Simulation summary

Q: What does r2SCAN molecular dynamics give for the recoil ejection of NH from the surface of initially bare β-Si3N4(10-10), then modified (added HF: 0.8 per nm²) (kick along the outward normal to the group NH as a whole, which has 2 N-Si bonds to the surface and whose N lies 2.06 Å below the highest atom, 1.32 nm² cell at 0 K, one trajectory after a recoil of 9.198 eV)?
A: The upward displacement of the NH after 5.15 fs is 0.53 Å, the upward displacement of the NH after 11.48 fs is 1.04 Å, the upward displacement of the NH after 21.35 fs is 1.54 Å, the upward displacement of the NH after 34.05 fs is 2.00 Å, the upward displacement of the NH after 51.27 fs is 2.51 Å and the upward displacement of the NH after 71.26 fs is 3.02 Å.